Calculated properties

1. Al1 As12 Ga3 In8 (I-4, no. 82), temperature: 300, bands: hse06, carriers: electrons, doping: 19: phonons at Γ and the response to a field (r²SCAN) static relative permittivity supplied to AMSET 15.0, effective polar optical phonon energy ħω_po 29 meV